Compound & Symmetry & Case & Functional & Remark & Electronic DOS in a window of about ±0.4 eV centered on the Fermi energy [states/eV per atom] \\
\hline
Cu$_{3}$Ni & C2/m & neutral oxygen interstitial, 32-site supercell & GGA-PBEsol & doubtful: the average over energy may be far from the value at the Fermi level itself, and can even change the other way & 0.514 \\
AlB2-type YB2 & P6/mmm & - & TM & - & 0.333 \\